According to DFT (PBEsol), the calcium barium oxide Ca3BaO [Pm-3m] has a density ρ of 3.113 g/cm³, an average nearest-neighbour interatomic distance of 2.850 Å, a unit-cell parameter a of 5.264 Å and an average distance from the Ba site to its 12 nearest neighbors of 3.723 Å.
At the DFT (PBEsol) level, LiAuCuIn [F-43m] shows a density ρ of 10.46 g/cm³, an average nearest-neighbour interatomic distance of 2.701 Å, a unit-cell parameter a of 6.238 Å and an average distance from the In site to its 8 nearest neighbors of 2.701 Å.